Relaxed structures from a DFT study of Au on Ga's site at the As core of the perfect 60° dislocation in GaAs (F-43m)

They can include metastable forms and reference structures, such as a clean host or a free molecule. Learned potentials proposed many of the starting structures, and made any amorphous part.

The defect in the dipole's cell (As288AuGa287, charge +2, net moment 0.4 μB), relaxed in r2SCAN:
576
Lattice="18.9511 -19.7375 -0.8986 22.6495 19.7375 0.508 0 0 16.0337" pbc="T T T"
As 24.815 -0.425 -0.204
As 23.01 -3.697 0.032
Ga 18.339 -2.868 0.022
Ga 25.319 -2.862 0.033
As 16.099 -3.742 0.109
As 20.66 -16.86 0.192
Ga 23.046 -16.032 0.175
As 23.195 -13.559 0.232
As 25.605 -10.258 0.247
Ga 20.928 -9.445 0.226
As 20.871 -6.982 0.173
As 27.957 -6.909 0.224
Ga 16.266 -6.188 0.226
Ga 23.178 -6.161 0.156
As 30.337 -3.428 0.2
Ga 16.127 -16.04 0.252
As 16.282 -13.586 0.312
Ga 18.583 -12.737 0.258
Ga 25.552 -12.747 0.267
As 18.625 -10.279 0.264
Ga 27.952 -9.425 0.292
Ga 30.3 -5.984 0.285
Ga 14.071 -9.488 0.366
As 14.012 -7.064 0.365
Ga 11.667 -3.04 0.393
As 11.176 -0.676 0.417
As 11.783 -10.285 0.481
Ga 32.879 -2.738 0.494
Ga 9.463 -6.348 0.574
As 40.443 -0.436 0.643
As 7.161 -7.048 0.697
As 9.465 -3.954 0.682
As 33.507 -0.319 0.731
Ga 35.916 0.439 0.682
Ga 5.183 -2.851 0.834
As 36.466 2.861 0.823
Ga 34.444 7.043 0.94
As 5.756 -0.44 1.028
Ga 1.219 0.44 1.012
Ga 8.19 0.373 1.04
Ga 32.141 3.966 0.996
As 32.132 6.355 1.046
As 29.905 3.107 1.138
Ga 29.814 10.279 1.142
As 8.839 2.783 1.152
Ga 27.564 7.074 1.232
As 27.523 9.496 1.244
Ga 11.358 3.481 1.313
As 11.32 6.025 1.283
As 13.66 9.459 1.292
Ga 22.976 10.285 1.343
Ga 25.335 13.591 1.316
Ga 25.447 3.745 1.421
As 18.409 6.163 1.426
As 25.314 6.19 1.354
Ga 13.656 6.942 1.351
Ga 20.715 6.99 1.412
As 20.672 9.45 1.377
Ga 16.005 10.281 1.358
As 23.032 12.742 1.366
As 16.067 12.767 1.357
Ga 18.427 13.561 1.39
As 18.629 16.025 1.447
As 25.516 16.043 1.39
Ga 21.005 16.865 1.443
As 16.261 2.851 1.507
As 23.21 2.865 1.522
Ga 18.563 3.701 1.521
As 14.463 -0.516 1.672
Ga 16.694 0.408 1.733
As 21.353 -0.43 1.793
As 28.268 -0.354 1.79
Ga 23.615 0.427 1.761
As 19.516 -3.706 2.047
Ga 21.794 -2.872 2.009
As 26.601 -3.649 2.081
Ga 14.937 -2.919 2.098
Ga 28.949 -2.766 2.134
Ga 30.269 0.902 2.07
As 17.208 -16.885 2.243
Ga 19.544 -16.022 2.202
Ga 22.042 -12.731 2.234
As 22.093 -10.263 2.232
Ga 24.42 -9.44 2.237
As 17.418 -7.004 2.232
As 24.385 -6.965 2.176
Ga 19.698 -6.164 2.169
Ga 26.714 -6.128 2.203
As 19.713 -13.562 2.255
Ga 15.187 -12.74 2.327
As 29.118 -10.309 2.316
Ga 17.486 -9.455 2.272
As 31.476 -6.881 2.319
As 15.207 -10.306 2.352
Ga 12.875 -6.289 2.389
As 12.762 -3.878 2.372
Ga 10.635 -9.523 2.505
As 10.608 -7.119 2.55
Ga 33.856 -6.119 2.457
As 34.019 -3.635 2.504
Ga 36.457 -2.862 2.558
Ga 6.07 -6.21 2.725
Ga 8.455 -3.085 2.74
As 36.98 -0.432 2.674
Ga 39.363 0.418 2.655
As 6.158 -3.777 2.819
Ga 32.574 0.726 2.776
Ga 35.467 3.782 2.842
As 35.545 6.202 2.918
As 2.286 -0.414 3.016
Ga 4.665 0.442 3.022
As 33.176 3.081 2.968
As 9.053 -0.722 3.087
As 5.209 2.87 3.094
Ga 7.65 3.635 3.145
Ga 30.998 7.109 3.073
As 30.964 9.511 3.124
Ga 28.763 3.9 3.16
As 7.759 6.125 3.178
As 28.718 6.307 3.219
Ga 10.137 6.901 3.262
As 24.111 9.457 3.34
Ga 12.488 10.327 3.275
Ga 26.392 10.303 3.264
As 26.423 12.74 3.306
As 12.665 2.721 3.367
As 26.598 2.914 3.43
As 14.878 6.132 3.38
As 21.881 6.162 3.421
Ga 17.207 6.974 3.415
Ga 24.16 7.007 3.362
As 17.179 9.449 3.371
Ga 19.508 10.267 3.381
As 19.572 12.732 3.392
Ga 21.9 13.566 3.378
As 22.101 16.025 3.44
Ga 24.435 16.891 3.405
Ga 14.989 3.651 3.464
Ga 22.04 3.707 3.511
Ga 13.148 0.268 3.552
As 19.763 2.864 3.551
Ga 27.04 0.499 3.743
As 17.877 -0.436 3.789
As 24.817 -0.428 3.805
Ga 20.147 0.419 3.763
As 23.01 -3.7 4.043
Ga 18.338 -2.871 4.031
Ga 25.32 -2.865 4.042
As 16.098 -3.74 4.119
As 20.647 -16.857 4.204
Ga 23.021 -16.016 4.198
As 23.188 -13.55 4.242
Ga 20.928 -9.449 4.234
As 20.87 -6.986 4.182
As 27.957 -6.913 4.23
Ga 16.267 -6.189 4.237
Ga 23.178 -6.164 4.165
As 30.337 -3.431 4.207
Ga 16.128 -16.039 4.26
As 16.28 -13.584 4.322
Ga 25.549 -12.75 4.269
Ga 18.582 -12.74 4.266
As 18.623 -10.281 4.273
As 25.604 -10.262 4.251
Ga 27.952 -9.431 4.297
Ga 30.3 -5.986 4.292
Ga 14.079 -9.511 4.37
As 14.024 -7.092 4.364
Ga 11.644 -3.052 4.378
As 11.123 -0.684 4.424
As 11.793 -10.314 4.474
Ga 32.879 -2.738 4.5
Ga 9.465 -6.395 4.584
As 7.154 -7.065 4.702
As 9.466 -4.009 4.689
As 40.435 -0.436 4.653
As 33.508 -0.318 4.737
Ga 35.918 0.443 4.687
Ga 5.153 -2.862 4.843
As 36.466 2.866 4.831
Ga 34.449 7.021 4.94
Ga 8.093 0.341 5.034
Ga 1.206 0.444 5.027
Ga 32.141 3.959 5.003
As 5.685 -0.442 5.052
As 29.905 3.099 5.145
As 32.133 6.346 5.052
As 8.805 2.743 5.166
Ga 27.561 7.066 5.24
Ga 29.811 10.264 5.15
Ga 11.329 3.452 5.313
As 11.311 6.003 5.295
As 13.655 9.448 5.301
As 27.518 9.486 5.251
Ga 25.324 13.584 5.325
Ga 25.446 3.741 5.428
As 18.4 6.152 5.434
As 25.311 6.185 5.361
Ga 13.648 6.928 5.36
Ga 20.708 6.982 5.42
As 20.665 9.443 5.385
Ga 16.001 10.274 5.367
Ga 22.969 10.279 5.351
As 23.022 12.736 5.374
As 16.064 12.761 5.366
Ga 18.424 13.557 5.4
As 25.492 16.038 5.4
As 16.241 2.838 5.513
As 23.209 2.861 5.529
Ga 18.551 3.688 5.529
As 18.626 16.022 5.457
Ga 21 16.864 5.455
As 14.366 -0.526 5.724
Ga 16.634 0.391 5.75
As 21.354 -0.435 5.798
As 28.269 -0.358 5.797
Ga 23.615 0.423 5.767
Ga 21.792 -2.876 6.019
As 19.513 -3.709 6.057
As 26.602 -3.652 6.088
Ga 14.941 -2.921 6.112
Ga 28.95 -2.769 6.141
Ga 30.271 0.896 6.077
Ga 19.54 -16.02 6.219
Ga 22.04 -12.73 6.249
As 22.092 -10.263 6.242
Ga 24.421 -9.444 6.245
As 17.416 -7.008 6.242
As 24.386 -6.969 6.184
Ga 19.697 -6.167 6.179
Ga 26.715 -6.131 6.21
As 17.205 -16.884 6.254
As 19.711 -13.561 6.265
Ga 15.185 -12.739 6.341
As 29.116 -10.311 6.323
Ga 17.483 -9.458 6.282
As 31.475 -6.882 6.327
As 12.781 -3.924 6.325
As 15.202 -10.304 6.371
Ga 12.882 -6.335 6.381
Ga 10.646 -9.582 6.501
As 10.626 -7.193 6.532
Ga 33.854 -6.12 6.465
As 34.016 -3.636 6.511
Ga 36.453 -2.862 6.567
Ga 6.057 -6.24 6.728
Ga 8.412 -3.167 6.719
As 36.974 -0.431 6.681
Ga 39.354 0.42 6.665
As 6.116 -3.807 6.823
Ga 32.577 0.725 6.785
Ga 35.466 3.784 6.855
As 35.542 6.206 6.934
As 2.263 -0.411 7.036
Ga 4.629 0.457 7.049
As 33.175 3.081 6.978
As 8.851 -0.768 7.103
As 5.191 2.878 7.108
Ga 30.995 7.094 7.079
As 30.962 9.492 7.129
Ga 7.627 3.644 7.15
Ga 28.762 3.891 7.168
As 7.752 6.129 7.183
As 28.715 6.297 7.226
Ga 10.131 6.9 7.27
As 24.104 9.45 7.348
Ga 12.486 10.325 7.283
Ga 26.385 10.291 7.27
As 26.41 12.726 7.314
As 12.638 2.73 7.405
As 26.596 2.909 7.438
As 14.871 6.124 7.392
As 21.878 6.158 7.428
Ga 17.205 6.967 7.425
Ga 24.157 7.001 7.368
As 17.176 9.444 7.38
Ga 19.507 10.263 7.39
As 19.57 12.73 7.402
Ga 21.899 13.564 7.39
Ga 24.431 16.89 7.424
Ga 14.994 3.642 7.481
Ga 22.04 3.703 7.517
As 22.098 16.023 7.453
As 19.763 2.86 7.555
Ga 13.191 0.33 7.703
Ga 27.041 0.495 7.75
As 17.876 -0.44 7.784
As 24.818 -0.431 7.811
Ga 20.146 0.415 7.761
As 23.011 -3.702 8.05
Ga 18.334 -2.873 8.042
Ga 25.32 -2.867 8.049
As 16.092 -3.746 8.128
As 20.647 -16.857 8.219
Ga 23.027 -16.019 8.232
Ga 20.928 -9.449 8.244
As 20.871 -6.986 8.19
As 27.957 -6.912 8.238
Ga 16.262 -6.195 8.246
Ga 23.179 -6.166 8.172
As 30.337 -3.43 8.215
As 11.018 -0.892 8.244
Ga 16.126 -16.04 8.271
As 16.28 -13.586 8.333
As 23.189 -13.552 8.256
Ga 25.549 -12.751 8.284
Ga 18.582 -12.74 8.277
As 18.623 -10.282 8.282
As 25.605 -10.262 8.261
Ga 27.952 -9.428 8.306
Ga 30.3 -5.985 8.3
Ga 11.642 -3.261 8.342
Ga 14.07 -9.497 8.389
As 14.01 -7.072 8.393
As 11.785 -10.302 8.507
Ga 32.879 -2.738 8.509
Ga 9.469 -6.533 8.56
As 9.46 -4.169 8.604
As 7.141 -7.103 8.701
As 40.421 -0.435 8.664
As 33.508 -0.319 8.747
Ga 35.917 0.442 8.699
As 36.464 2.866 8.842
Ga 5.165 -2.867 8.861
Ga 1.184 0.447 9.045
Ga 32.141 3.961 9.014
Ga 34.446 7.03 8.962
As 5.645 -0.426 9.077
Ga 7.991 0.423 9.097
As 32.132 6.349 9.065
As 8.787 2.783 9.178
As 29.905 3.103 9.156
Ga 27.556 7.054 9.248
Ga 29.799 10.233 9.156
As 11.306 6.023 9.309
As 13.655 9.452 9.309
As 27.508 9.47 9.257
Ga 25.329 13.585 9.336
Ga 11.345 3.487 9.368
Ga 25.444 3.736 9.436
As 18.406 6.157 9.442
As 25.306 6.178 9.369
Ga 13.653 6.934 9.375
Ga 20.713 6.985 9.428
As 20.669 9.446 9.394
Ga 16.002 10.276 9.375
Ga 22.973 10.281 9.361
As 23.027 12.738 9.384
As 16.063 12.763 9.374
Ga 18.423 13.558 9.408
As 25.501 16.04 9.416
As 16.258 2.845 9.523
As 23.207 2.858 9.537
Ga 18.564 3.694 9.535
As 18.621 16.023 9.466
Ga 20.993 16.864 9.466
Ga 16.665 0.401 9.747
As 14.405 -0.519 9.751
As 21.356 -0.436 9.799
As 28.27 -0.356 9.806
Ga 23.616 0.421 9.772
Ga 21.793 -2.877 10.025
As 19.514 -3.711 10.063
As 26.602 -3.65 10.097
Ga 14.918 -2.938 10.11
Ga 28.95 -2.767 10.15
Ga 30.27 0.899 10.086
Ga 19.539 -16.02 10.232
As 17.417 -7.008 10.249
As 24.386 -6.967 10.192
Ga 19.697 -6.168 10.186
Ga 26.715 -6.129 10.218
As 17.204 -16.884 10.265
As 19.712 -13.561 10.276
Ga 22.041 -12.728 10.262
As 22.093 -10.261 10.252
As 29.118 -10.297 10.332
Ga 17.484 -9.459 10.291
Ga 24.421 -9.442 10.254
As 31.477 -6.876 10.335
Ga 15.184 -12.738 10.35
As 15.202 -10.303 10.38
Ga 12.863 -6.29 10.413
As 12.734 -3.869 10.401
As 9.679 -0.879 10.373
Ga 10.639 -9.544 10.539
Ga 33.856 -6.117 10.474
As 34.017 -3.633 10.521
As 10.607 -7.145 10.584
Ga 8.594 -3.149 10.611
Ga 36.453 -2.861 10.578
Ga 6.1 -6.193 10.724
As 36.974 -0.431 10.694
Ga 39.354 0.421 10.682
As 6.245 -3.752 10.802
Ga 32.576 0.725 10.795
Ga 35.465 3.784 10.866
As 35.543 6.205 10.948
As 2.245 -0.413 11.044
As 33.175 3.081 10.989
Ga 4.609 0.448 11.092
As 5.211 2.869 11.133
Ga 30.997 7.103 11.093
As 30.962 9.503 11.143
Ga 7.663 3.641 11.21
Ga 28.763 3.897 11.179
As 7.76 6.138 11.199
As 28.717 6.303 11.236
Ga 10.137 6.919 11.291
Ga 12.49 10.334 11.292
Ga 26.401 10.31 11.277
As 26.446 12.751 11.317
As 12.687 2.747 11.409
As 26.597 2.912 11.447
As 14.886 6.143 11.401
As 21.884 6.165 11.437
Ga 17.215 6.98 11.433
Ga 24.164 7.011 11.377
As 17.183 9.454 11.388
As 24.118 9.462 11.356
Ga 19.511 10.269 11.398
As 19.572 12.734 11.41
Ga 21.9 13.565 11.397
Ga 24.425 16.89 11.433
Ga 15.009 3.663 11.485
Ga 22.045 3.709 11.526
As 22.095 16.024 11.46
As 19.769 2.865 11.565
Ga 13.159 0.298 11.683
As 17.894 -0.435 11.786
As 24.818 -0.429 11.818
Ga 20.16 0.42 11.763
Ga 27.041 0.498 11.759
Ga 18.331 -2.872 12.044
As 16.089 -3.744 12.13
As 23.011 -3.7 12.058
Ga 25.32 -2.865 12.058
As 20.651 -16.857 12.228
Ga 23.032 -16.018 12.236
As 20.871 -6.985 12.199
As 27.957 -6.907 12.248
Ga 23.179 -6.164 12.181
As 30.337 -3.428 12.225
Ga 16.126 -16.039 12.281
As 16.28 -13.584 12.341
As 23.193 -13.55 12.266
Ga 18.582 -12.738 12.286
Ga 25.553 -12.743 12.295
As 18.624 -10.281 12.291
As 25.606 -10.256 12.27
Ga 20.928 -9.447 12.253
Ga 27.952 -9.422 12.316
Ga 16.263 -6.191 12.252
Ga 30.301 -5.982 12.309
Ga 14.071 -9.493 12.395
As 14.011 -7.069 12.398
Ga 11.646 -3.01 12.431
As 11.03 -0.643 12.368
As 11.787 -10.298 12.521
Ga 32.878 -2.737 12.519
Ga 9.46 -6.346 12.598
As 7.16 -7.045 12.717
As 9.46 -3.945 12.693
As 40.429 -0.434 12.679
Ga 35.915 0.442 12.709
Ga 5.171 -2.903 12.83
As 33.506 -0.318 12.757
As 36.464 2.865 12.852
As 5.721 -0.528 13.002
Ga 32.141 3.963 13.024
Ga 34.446 7.033 12.972
Ga 1.197 0.444 13.065
As 32.132 6.351 13.075
Au 7.922 0.573 13.155
As 8.938 2.833 13.191
As 29.904 3.105 13.166
Ga 29.815 10.28 13.165
As 11.341 6.062 13.315
Ga 27.564 7.075 13.257
As 13.667 9.474 13.318
As 27.524 9.497 13.267
Ga 25.331 13.573 13.337
Ga 11.393 3.537 13.357
Ga 25.448 3.746 13.445
As 25.315 6.191 13.378
Ga 13.67 6.964 13.381
Ga 20.716 6.989 13.437
As 20.671 9.448 13.402
Ga 16.011 10.289 13.384
Ga 22.974 10.28 13.368
As 23.028 12.734 13.389
As 16.069 12.773 13.383
Ga 18.428 13.563 13.417
As 25.51 16.017 13.404
As 16.264 2.855 13.532
As 23.212 2.865 13.546
Ga 18.567 3.702 13.545
As 18.41 6.164 13.451
As 18.626 16.026 13.475
Ga 20.999 16.866 13.477
As 14.468 -0.511 13.709
As 21.359 -0.431 13.808
As 28.268 -0.354 13.817
Ga 16.699 0.414 13.754
Ga 23.619 0.427 13.781
Ga 21.792 -2.872 14.032
As 19.512 -3.707 14.069
As 26.602 -3.648 14.106
Ga 14.939 -2.921 14.125
Ga 30.269 0.901 14.098
Ga 19.54 -16.02 14.236
As 24.386 -6.965 14.202
Ga 19.697 -6.164 14.194
Ga 26.715 -6.127 14.228
Ga 28.949 -2.766 14.159
As 17.206 -16.885 14.272
As 19.714 -13.56 14.283
Ga 22.043 -12.726 14.267
As 22.093 -10.26 14.26
As 29.121 -10.293 14.342
Ga 17.485 -9.456 14.298
Ga 24.422 -9.44 14.264
As 17.417 -7.006 14.256
As 31.478 -6.874 14.345
Ga 15.185 -12.735 14.357
As 15.203 -10.3 14.386
Ga 12.869 -6.274 14.411
As 12.757 -3.858 14.399
Ga 10.634 -9.511 14.535
Ga 33.857 -6.115 14.483
As 34.017 -3.633 14.53
As 10.603 -7.104 14.578
Ga 36.453 -2.862 14.586
Ga 6.084 -6.196 14.748
Ga 8.474 -3.02 14.739
As 36.974 -0.432 14.702
Ga 39.353 0.42 14.689
As 6.184 -3.758 14.835
Ga 32.575 0.726 14.804
Ga 35.466 3.784 14.874
As 2.309 -0.417 15.041
Ga 4.715 0.412 15.025
As 33.175 3.081 14.997
As 35.544 6.206 14.955
As 9.152 -0.661 15.083
As 5.246 2.855 15.109
Ga 7.695 3.662 15.15
Ga 30.998 7.114 15.099
As 30.964 9.518 15.15
Ga 28.764 3.903 15.187
As 7.765 6.149 15.208
As 28.719 6.311 15.244
Ga 10.143 6.923 15.292
Ga 12.491 10.337 15.302
Ga 26.399 10.311 15.289
As 26.435 12.749 15.33
As 12.69 2.741 15.4
As 14.888 6.144 15.408
As 21.885 6.167 15.446
Ga 17.215 6.982 15.442
Ga 24.165 7.012 15.387
As 17.185 9.457 15.396
As 24.117 9.462 15.365
Ga 19.514 10.272 15.406
As 19.578 12.737 15.417
Ga 21.907 13.568 15.404
Ga 24.454 16.892 15.429
As 26.598 2.917 15.456
Ga 15.007 3.663 15.496
Ga 22.045 3.712 15.535
As 22.114 16.026 15.464
Ga 13.197 0.29 15.609
As 19.77 2.868 15.575
As 17.904 -0.431 15.801
Ga 20.166 0.423 15.778
Ga 27.039 0.501 15.768
